C$_{8}$H$_{6}$S$_{2}$ (P2$_{1}$/c), uniaxially strained by +0.75% along [001]
functional: DD-r²SCANH
calculated band gap: 4.73 eV

LuFeSi (lutetium iron silicide) (P4/nmm)
functional: GAM
calculated band gap: 0.00 eV

hexagonal close-packed Ni, strained +1.5% in shear between [0001] and [1$\bar{1}$00]
functional: PBEsol+DMFT
calculated band gap: 0.00 eV
measured: unstrained Ni (phase not stated): band gap 0 eV (a metal, no gap)

PbSn$_{4}$O$_{9}$ (lead tin oxide) (C2)
functional: HSE12s
calculated band gap: 3.97 eV

CaInI$_{3}$ (calcium indium iodide) (R3m)
functional: GW (G0W0 from r²SCAN)
calculated band gap: 5.28 eV

HfTiSnS6 (P3m1)
functional: B3LYP
calculated band gap: 1.69 eV

LiNbO3-type MgTiO$_{3}$, ε$_{biax}$ = +2% in the (0001) plane
functional: DD-RSH-CAM
calculated band gap: 6.60 eV
measured: unstrained MgTiO3 (R-3): band gap 3.7 eV (298 K)

Zr4Cu4Si3Ge (Pm), on the lattice of Zr4Ir4Si3Ge
functional: HSE06
calculated band gap: 0.00 eV

C$_{5}$H$_{3}$Cl$_{2}$HgI$_{2}$N (C2/c)
functional: HSE06+D3(BJ)
calculated band gap: 3.27 eV

CrAlF$_{6}$ (chromium aluminum fluoride) (R$\bar{3}$)
functional: GW (G0W0 from HSE06)
calculated band gap: 8.78 eV

ZnWO4 (P2/c)
functional: HSE06
calculated band gap: 4.46 eV

HfSn2Se6 (R-3), -2% biaxial strain in the (0001) plane
functional: r²SCAN+D3(BJ)
calculated band gap: 0.60 eV

intermetallic Ag$_{4}$Au$_{5}$Mn (P2/m)
functional: HSEsol
remark: not the ground state
calculated band gap: 0.00 eV

Y12AlSn3 (P4/mmm), on the lattice of La12AlSn3
functional: BEEF-vdW
calculated band gap: 0.00 eV

intermetallic LaSn (Cmcm)
functional: HSE06
calculated band gap: 0.00 eV

Ba2Pt2Au2BiAsSb2 (Pm)
functional: PBEsol
calculated band gap: 0.00 eV

Cr6AlP (Pm-3)
functional: HSE06
calculated band gap: 0.00 eV

MgNi$_{2}$Te$_{3}$ (magnesium nickel telluride) (P6$_{3}$22), +1.6% biaxial strain in (0001), no Poisson relaxation
functional: PBEsol
calculated band gap: 0.00 eV

PtO (Fm-3m)
functional: HSE06
calculated band gap: 0.00 eV
measured: PtO (phase not stated): band gap 1.3 eV (anodic passive film on the metal)

intermetallic Fe$_{3}$Co$_{4}$Mn$_{3}$ (P3m1)
functional: HSEsol
calculated band gap: 0.00 eV

MgLuPd4In2 (R-3m), -0.75% uniaxial strain along [0001]
functional: PBEsol
calculated band gap: 0.00 eV

intermetallic Ru$_{6}$CoIr (Pm$\bar{3}$)
functional: r2SCAN
calculated band gap: 0.00 eV

intermetallic BaCu$_{2}$Ga (R$\bar{3}$m)
functional: HSE06
calculated band gap: 0.00 eV

21H-SiC (P3m1), -1% biaxial strain in the (0001) plane
functional: DD-r²SCANH
calculated band gap: 2.83 eV
measured: unstrained SiC (4H, P63mc): band gap 3.25 eV (298 K)

L12 Cu$_{3}$Ag (Pm$\bar{3}$m)
functional: HSE03
calculated band gap: 0.00 eV

intermetallic RuNi$_{5}$ (Amm2), ε$_{biax}$ = +2.4% in the (010) plane
functional: HSE06
calculated band gap: 0.00 eV

BiSeCl (P2$_{1}$/m)
functional: HSE06+D3
calculated band gap: 1.82 eV

intermetallic TaMo (C2/m)
functional: HSE06
calculated band gap: 0.00 eV

BaHfS$_{4}$ (barium hafnium sulfide) (C2/c)
functional: GLLB-SC
calculated band gap: 3.28 eV

Mn4CuC2As (P-6m2), on the lattice of Mn4AuC2As
functional: HISS
calculated band gap: 0.00 eV

Cd3Be2Se4Te (Imm2)
functional: GW (G0W0 from HSE06)
calculated band gap: 1.95 eV

C12H16Cl2CuN4O2 (P-1)
functional: HSE06+D3(BJ)
calculated band gap: 3.15 eV